{"formula": "a Ge dangling bond (backed by two Ge and one Si) near the interface of SiO2 on relaxed Si0.25Ge0.75(001)", "case": "0.5 Å into the Si0.25Ge0.75 from interface 2, total charge 0, reaction: Ge-H + HF → Ge-F + H2", "xc": "r2SCAN", "remark": "one path at one site in one model; the products have a lower arrangement; not checked against measurements", "final-state energy minus the summed energies of the separate neutral passivated site and gas-phase HF molecule [eV]": 0.36}